compound & symmetry & functional & cell volume per atom [Å³/atom] \\
\hline
Hf$_2$SnTiO$_8$ & Cmm2 & revPBE0 & 12.0 \\